Zr$_5$Pb$_3$As (No. 193), point defect Pb$_\text{Zr}^{×}$ (7-fold site), relative to the pure elements, supercell of 36 atoms by SevenNet-0 (machine-learned potential) => formation energy 2.37 eV
InAl$_2$As$_3$ (No. 1), point defect Va$_\text{In}^{×}$ (site 2 of 2), relative to the pure elements, supercell of 24 atoms by PET-OMat-S+D3(BJ) (machine-learned potential) => formation energy 3.12 eV
HfTaSSe$_3$ (No. 156), point defect S$_\text{i}^{×}$, relative to the pure elements, supercell of 24 atoms by MS0 (remark: doubtful: it includes the strain energy of another functional's geometry) => formation energy 1.04 eV
Zr2WTi2C5 (R3m), neutral C vacancy (next to 3 Ti and 3 Zr), 40-atom cell, from the pure elements by BEEF-vdW (remark: doubtful: it includes the strain energy of another functional's geometry) => formation energy 1.17 eV